Computed values

formula	case	theory	remark	log10 θeq of the intact molecule at 400 °C, neglecting reactions
clean (110) facet of Cu	MoO2Cl2 adsorbed on a full inhibitor layer of butanethiol (bound by BuSH → C4H9S* + ½ H2; 5.6 per nm²), 1.08 nm² cell, gas at 10 Pa	transition-state theory on optB88-vdW//r2SCAN+rVV10	not checked against measurements; with estimated vibrations	-9.6